Simulation summary

SG4 gives a Rh-on-Sn substitution (RhSn) in Au5Sn (R32, No. 155) (site fraction 1/4) a density of states within about 0.4 eV of the Fermi level of 0.381 states/eV per atom.
DFT-HSE06 gives an In-on-Zn substitution (InZn) (8-fold site) in Ca4Zn3Sn (R-3m, No. 166) (site fraction 1/12) a density of states within about 0.4 eV of the Fermi level of 0.471 states/eV per atom.
DFT-HSE06 predicts that Ta substituting for Zr (next to 6 Hf and 6 Zr) in HfZr2 (P-62m) (3.12% Ta) has a density of states within about 0.4 eV of the Fermi level of 0.694 states/eV per atom.
DFT-PBEsol predicts that Pt12HfIn7 (P3m1, No. 156) (distant dopant pair) has a density of states within about 0.4 eV of the Fermi level of 0.254 states/eV per atom.
DFT-r2SCAN gives a P-on-Te substitution (PTe) in CuSbTe (P2_13, No. 198) (site fraction 1/8) a density of states within about 0.4 eV of the Fermi level of 0.451 states/eV per atom.
DFT-r2SCAN gives a neutral Cu vacancy (VCu) (4-fold site) in Ca2Cu3ZnGe4 (P-4m2, No. 115) (30-atom host supercell) a density of states within about 0.4 eV of the Fermi level of 0.332 states/eV per atom.
TM predicts that TaMnB4 (P6/mmm, No. 191) has a density of states within about 0.4 eV of the Fermi level of 0.296 states/eV per atom and a largest spin moment on one atom of 2.424 μB.
r2SCAN-L predicts that Mg14GaSn (P4/mmm, No. 123) has a density of states within about 0.4 eV of the Fermi level of 0.405 states/eV per atom.
DFT-HSE06 predicts that Zr4NbN5 (R-3m) has a density of states within about 0.4 eV of the Fermi level of 0.286 states/eV per atom.
BLYP gives AgCu4In (F-43m, No. 216) a density of states within about 0.4 eV of the Fermi level of 0.326 states/eV per atom.
OFR2 gives Rh4Co (C2/m) a density of states within about 0.4 eV of the Fermi level of 1.311 states/eV per atom, a spin polarisation near the Fermi level of -7.77 % and a largest spin moment on one atom of 1.767 μB.
DFT-HSE06 predicts that Pt7Ag5 (Pmm2) has a density of states within about 0.4 eV of the Fermi level of 0.500 states/eV per atom.
DFT-r2SCAN predicts that a neutral Au vacancy (VAu) (site 2 of 3) in Au6Si (P4/mmm, No. 123) (28-atom host supercell) has a density of states within about 0.4 eV of the Fermi level of 0.311 states/eV per atom.
SCAN+rVV10 predicts that a neutral Ti-on-Al antisite in Ti2AlO (P63/mmc) (32-atom cell) has a density of states within about 0.4 eV of the Fermi level of 0.537 states/eV per atom.
DFT-PBEsol gives a neutral Y vacancy (VY) (next to 4 Ge and 8 Zn) in Y2Zn3Ge (Fmmm, No. 69) (36-atom host supercell) a density of states within about 0.4 eV of the Fermi level of 0.500 states/eV per atom.
DFT-PBEsol gives a Pb-on-Al substitution (PbAl) (next to 6 Al and 8 Fe) in Fe2NiAl3 (P4/mmm, No. 123) (site fraction 1/12) a density of states within about 0.4 eV of the Fermi level of 0.854 states/eV per atom, a spin polarisation near the Fermi level of -19.38 % and a largest spin moment on one atom of 0.234 μB.
r2SCAN+rVV10 gives a neutral La vacancy (VLa) in La2Ni2Ga (Cmmm, No. 65) (30-atom host supercell) a density of states within about 0.4 eV of the Fermi level of 0.718 states/eV per atom.
DFT-HSE06 predicts that Pt5AgSi (P4/mmm) has a density of states within about 0.4 eV of the Fermi level of 0.543 states/eV per atom.
DFT (LDA) predicts that a Zr-on-Ti substitution (ZrTi) in Ti2GaN MAX phase (site fraction 1/16) has a density of states within about 0.4 eV of the Fermi level of 0.439 states/eV per atom.
DFT-PBEsol predicts that a neutral Cr vacancy (VCr) (14-fold site) in Cr8Ru (I4/mmm, No. 139) (27-atom host supercell) has a density of states within about 0.4 eV of the Fermi level of 0.920 states/eV per atom.
MVS gives a Hf-on-Y substitution (HfY) in YPtSi (Pnma, No. 62) (site fraction 1/8) a density of states within about 0.4 eV of the Fermi level of 0.347 states/eV per atom.
DFT-PBEsol predicts that CoNi7 (Fm-3m) has a density of states within about 0.4 eV of the Fermi level of 1.412 states/eV per atom, a spin polarisation near the Fermi level of -70.16 % and a largest spin moment on one atom of 1.742 μB.
r2SCAN+SOC predicts that a Na-on-Al substitution (NaAl) (site 2 of 2) in D022 NbAl3 (Na doping level: 3.7%) has a density of states within about 0.4 eV of the Fermi level of 0.272 states/eV per atom.
DFT-HSE06 gives a neutral C interstitial in Ni2Cu13 (P-1) (30-atom cell) a density of states within about 0.4 eV of the Fermi level of 0.261 states/eV per atom.
r2SCAN+D3(BJ) predicts that As substituting for N in MoN (P3m1) (1 in 18) has a density of states within about 0.4 eV of the Fermi level of 0.504 states/eV per atom.
DFT-HSE06 predicts that Co substituting for Ni in ZrNiSi2 (Cmcm) (1 in 8) has a density of states within about 0.4 eV of the Fermi level of 0.181 states/eV per atom.
SCAN predicts that an Au-on-Ir substitution (AuIr) in Hf3Ir2CuAl3 (P31m, No. 157) (site fraction 1/6) has a density of states within about 0.4 eV of the Fermi level of 0.319 states/eV per atom.
r2SCAN+D3(BJ)-ATM gives a neutral Si vacancy (VSi) in Ti5GaSi2 (I4/mcm, No. 140) (32-atom host supercell) a density of states within about 0.4 eV of the Fermi level of 1.060 states/eV per atom.
DFT-r2SCAN predicts that HfTi5N4 (P-1) has a density of states within about 0.4 eV of the Fermi level of 0.515 states/eV per atom.
AM05 gives a Na-on-Zr substitution (NaZr) in Mg2ScZrAu2Ag2 (P-4m2, No. 115) (site fraction 1/4) a density of states within about 0.4 eV of the Fermi level of 0.547 states/eV per atom.
DFT (LDA) gives a neutral native Ir interstitial (Ir_i) in Ti2Ir2Au (P4/mbm, No. 127) (30-atom host supercell) a density of states within about 0.4 eV of the Fermi level of 0.590 states/eV per atom.
TM gives a neutral Ga vacancy (VGa) (site 2 of 3) in Ca4MgGa3 (P4/mmm, No. 123) (32-atom host supercell) a density of states within about 0.4 eV of the Fermi level of 0.519 states/eV per atom.